Computed values

## RaThN2 (P63/mmc)
r²SCAN shifted to the HSE06 gap results
zero-frequency electronic refractive index: 2.73
electronic part of the relative permittivity (εel): 7.43
optical constant n at 589 nm: 3.07
long-wavelength Δn: 0.027
birefringence Δn at 589 nm: 0.263
lowest photon energy with direct absorption coefficient α_dir ≥ 1 μm⁻¹: 1.56 eV

## SrCa6Rh (C2/c)
r2SCAN meta-GGA results
mean atoms-in-molecules (AIM) charge on Sr: 0.40 e
mean atoms-in-molecules (AIM) charge on Ca: 0.58 e
mean atoms-in-molecules (AIM) charge on Rh: -3.86 e

## LiCuSbO4 (Imma)
r²SCAN+U results
magnetisation μ0M: 0.15 T

## CaHg2Br6 (C2/c)
r²SCAN+rVV10 results
n(Hg 5d) per atom summed over filled states: 10
Hg 5d-band center vs. VBM (occupied states): -5.64 eV
n(Br 4p) per atom summed over filled states: 5.6
Br 4p-band center vs. VBM (occupied states): -1.44 eV